Calculated properties

Compound & Space group & Method & Density [g/cm³] & Energy above competing phases [meV/atom] & States at Fermi level [per eV per atom] \\
\hline
intermetallic NbVCo & Amm2, no. 38 & PBEsol & 8.37 & 30 & 1.34 \\